With r²SCAN, we obtain for MgHfO3 in No. 161 (fixed MgTiO3 cell) a ⟨d_NN⟩ of 1.957 Å and a ⟨d_NN⟩ (Hf site, 3-fold coordination) of 1.982 Å.
Calculations on Mo3S4Se2 in Cm (on the lattice of Hf3S4Se2) with r²SCAN+rVV10 yield a ⟨d_NN⟩ of 2.420 Å and a ⟨d_NN⟩ (Mo site, 6-fold coordination) of 2.550 Å.
With r²SCAN, we obtain for YAgS2 in No. 19 (fixed YAgSe2 cell) a ⟨d_NN⟩ of 2.560 Å and a ⟨d_NN⟩ (S site, 5-fold coordination) of 2.852 Å.
Calculations on YGa2AlN4 in No. 25 (fixed ScGa2AlN4 cell) with r²SCAN yield a ⟨d_NN⟩ of 1.922 Å and a ⟨d_NN⟩ (Y site, 4-fold coordination) of 2.177 Å.
Calculations on Cd2Hg2ZnS5 in I-4m2 (-1.5% biaxial strain in the (001) plane, other dimensions held) with HSE06 yield a ⟨d_NN⟩ of 2.472 Å, a minimum distance from S to its nearest neighbors of 2.361 Å and a distance from S to its farthest first-shell neighbor of 2.532 Å.
Calculations on TiPtAl in No. 194 (under uniaxial strain of +2.4% in the [11-20] direction, other dimensions fixed) with r²SCAN yield a ⟨d_NN⟩ of 2.609 Å, a minimum distance from Al to its nearest neighbors of 2.553 Å and a distance from Al to its farthest first-shell neighbor of 2.925 Å.
Calculations on TaRh2Ga in No. 123 (fixed VRh2Ga cell) with PBEsol yield a ⟨d_NN⟩ of 2.565 Å and a ⟨d_NN⟩ (Ta site, 12-fold coordination) of 2.736 Å.
With HSE06, we obtain for In5Al2As4P3 in R3m (+2.25% shear strain between [1-100] and [0001]) a ⟨d_NN⟩ of 2.512 Å, a minimum distance from P to its nearest neighbors of 2.362 Å and a distance from P to its farthest first-shell neighbor of 2.569 Å.
With r²SCAN, we obtain for Zr2Ni2GeSi in P4mm (on the lattice of Nb2Ni2GeSi) a ⟨d_NN⟩ of 2.423 Å and a ⟨d_NN⟩ (Zr site, 13-fold coordination) of 2.902 Å.
With r²SCAN, we obtain for CsF2 in No. 139 (+3.6% [110]/[001] shear strain) a ⟨d_NN⟩ of 2.233 Å, a minimum distance from Cs to its nearest neighbors of 2.633 Å and a distance from Cs to its farthest first-shell neighbor of 2.633 Å.
Calculations on ScCuIn in No. 216 (fixed ScZnIn cell) with r²SCAN yield a ⟨d_NN⟩ of 2.747 Å and a ⟨d_NN⟩ (Cu site, 8-fold coordination) of 2.747 Å.
With r²SCAN, we obtain for InAl2B2As5 in No. 160 (+2.25% [11-20]/[0001] shear strain) a ⟨d_NN⟩ of 2.259 Å, a minimum distance from As to its nearest neighbors of 2.074 Å and a distance from As to its farthest first-shell neighbor of 2.530 Å.
Calculations on FeNi4 in No. 71 (+3% (100) biaxial strain, out-of-plane dimension fixed) with r²SCAN yield a ⟨d_NN⟩ of 2.477 Å, a minimum distance from Ni to its nearest neighbors of 2.477 Å and a distance from Ni to its farthest first-shell neighbor of 2.603 Å.
With PBEsol, we obtain for Co3CuAl2 in No. 99 (+3% (001) biaxial strain, out-of-plane dimension fixed) a ⟨d_NN⟩ of 2.469 Å, a minimum distance from Cu to its nearest neighbors of 2.519 Å and a distance from Cu to its farthest first-shell neighbor of 3.026 Å.
Calculations on MoRhNi in P63/mmc (on the lattice of TaRhNi) with PBEsol yield a ⟨d_NN⟩ of 2.509 Å and a ⟨d_NN⟩ (Mo site, 11-fold coordination) of 2.662 Å.
Calculations on Mo4Pt3Cu in No. 35 (fixed Mo4Pt3Ag cell) with r²SCAN yield a ⟨d_NN⟩ of 2.724 Å and a ⟨d_NN⟩ (Cu site, 12-fold coordination) of 2.784 Å.
With r²SCAN, we obtain for ScYN2 in No. 59 (fixed ScInN2 cell) a ⟨d_NN⟩ of 2.239 Å and a ⟨d_NN⟩ (Y site, 6-fold coordination) of 2.331 Å.
Calculations on delafossite YCuO2 in R-3m (+2.4% biaxial strain in the (0001) plane, other dimensions held) with PBEsol yield a ⟨d_NN⟩ of 1.941 Å, a minimum distance from Cu to its nearest neighbors of 1.820 Å and a distance from Cu to its farthest first-shell neighbor of 1.820 Å.
With r²SCAN, we obtain for IrPt2Pd in P4/mmm (on the lattice of CoPt2Pd) a ⟨d_NN⟩ of 2.696 Å and a ⟨d_NN⟩ (Ir site, 12-fold coordination) of 2.698 Å.
With r²SCAN, we obtain for SrHgSn in P63mc (+2% uniaxial strain along [0001], other dimensions held) a ⟨d_NN⟩ of 3.058 Å, a minimum distance from Sr to its nearest neighbors of 3.355 Å and a distance from Sr to its farthest first-shell neighbor of 4.262 Å.
Calculations on delafossite CuInO2 (+2.4% [0001]/[1-100] shear strain) with HSE06 yield a ⟨d_NN⟩ of 1.924 Å, a minimum distance from Cu to its nearest neighbors of 1.839 Å and a distance from Cu to its farthest first-shell neighbor of 1.839 Å.
With PBEsol, we obtain for NiO in No. 166 (under uniaxial strain of -3% in the [1-100] direction, other dimensions fixed) a ⟨d_NN⟩ of 2.019 Å, a minimum distance from Ni to its nearest neighbors of 2.019 Å and a distance from Ni to its farthest first-shell neighbor of 2.050 Å.
Calculations on NaY2AgSe4 in P2/m (-3% uniaxial strain along [010], other dimensions held) with HSE06 yield a ⟨d_NN⟩ of 2.856 Å, a minimum distance from Se to its nearest neighbors of 2.828 Å and a distance from Se to its farthest first-shell neighbor of 2.998 Å.
Calculations on CdHg2Zn2S5 in R3m (on the lattice of MgHg2Zn2S5) with r²SCAN yield a ⟨d_NN⟩ of 2.401 Å and a ⟨d_NN⟩ (Cd site, 4-fold coordination) of 2.494 Å.